silicon (100) surface in the 2×1 reconstruction with one fluorine atom at each end of every dimer, etch step (*Si)2SiF2 + Br2(g) → (*Si)SiBrF2 + *SiBr (Br2 breaking the Si-Si back bond; once the site has reacted with 1 F2), 1.18 nm² cell
functional: HSE06-D3(BJ)//r2SCAN+rVV10 with a ωB97M-V cluster correction
remark: not checked against measurements
adsorption energy E_ads before reaction (negative = exothermic): -0.26 eV
reaction energy from separated reactants to product: -1.59 eV

bare InN(101̄0), reaction PH3(g) → PH2* + H* (dissociative adsorption; PH2 goes to the N atom and H to the In atom) at two bonded surface atoms (bare In and bare N), 1.61 nm² cell
functional: RPBE//r2SCAN+rVV10
remark: not checked against measurements
E_ads before reaction (negative = bound): -0.61 eV
reaction energy relative to the separated reactants: -1.41 eV

β-Si3N4(0001) with 6.0 NH2 and 6.0 NH per nm², reaction N-H* + SiH3Cl → N-SiH3* + HCl (first ligand exchange), 1.50 nm² cell
functional: RPBE//r2SCAN+rVV10
remark: not checked against measurements
adsorption energy E_ads of the reactant (negative = exothermic): 0.35 eV
energy of the separated products relative to the separated reactants: 0.50 eV
energy of the adsorbed products relative to the separated reactants, prior to desorption: 0.93 eV
desorption energy of the gas-phase product: -0.43 eV

α-cristobalite SiO₂(101) surface with 4.9 single silanol groups/nm², reaction O-GeMe3* + H → O-GeMe2* + CH4 (ligand's removal by a hydrogen atom; following O-H* + GeMe4 → O-GeMe3* + CH4; the grafted Ge is bonded to one O of the surface), 1.63 nm² cell
functional: RPBE//r2SCAN+rVV10
remark: not checked against measurements
adsorption energy E_ads of the reactant (negative = exothermic): 0.15 eV
energy of the separated products relative to the separated reactants: -1.45 eV
energy of the adsorbed products relative to the separated reactants, prior to desorption: -1.33 eV
desorption energy of the gas-phase product: -0.12 eV

unpassivated surface of amorphous Al₂O₃, etch step *AlCl2 + HCl(g) → *AlCl2-Cl + H (on 1 O) (HCl splitting its H-Cl bond; once the site has reacted with 2 HCl), at a site with one Al that starts bonded to O at 1.84, O at 1.87, O at 1.90, Cl at 2.12 and Cl at 2.39 Å, 1.11 nm² cell
functional: RPBE//r2SCAN+rVV10
remark: not checked against measurements; one patch of a glass that a learned potential made
adsorption energy E_ads before reaction (negative = exothermic): -0.38 eV
reaction energy from separated reactants to product: -0.75 eV

4H-SiC(112̄0) passivated with hydrogen except at the sites involved, reaction SiH2(g) + CH3* → CH2(SiH3)* (insertion in a surface bond) at a surface Si atom, a neighbouring C bears H, 1.07 nm² cell
functional: r2SCAN+rVV10
remark: not checked against measurements
adsorption energy E_ads of the reactant (negative = exothermic): -0.48 eV
reaction energy relative to the separated reactants: -2.77 eV

hydroxylated monoclinic HfO₂(1̄11) surface bearing 2.3 terminal OH and 2.3 bridging OH per nm², reaction O-GaMe2* + H2O → O-GaMe(OH)* + CH4 (co-reactant's ligand exchange; following O-H* + GaMe3 → O-GaMe2* + CH4; the grafted Ga is bonded to one O and one OH of the surface), 1.31 nm² cell
functional: rev-vdW-DF2//r2SCAN+rVV10
remark: not checked against measurements
adsorption energy E_ads of the reactant (negative = exothermic): -1.27 eV
energy of the separated products relative to the separated reactants: -1.63 eV
energy of the adsorbed products relative to the separated reactants, prior to desorption: -1.85 eV
desorption energy of the gas-phase product: 0.22 eV

bare Al(111), reaction NH3 → NH2* + H* (dissociative adsorption), 1.10 nm² cell
functional: RPBE//r2SCAN+rVV10
remark: not checked against measurements
E_ads before reaction (negative = bound): -0.36 eV
reaction energy relative to the separated reactants: 0.43 eV
reaction energy at the most stable site found, from separated reactants to product: 0.11 eV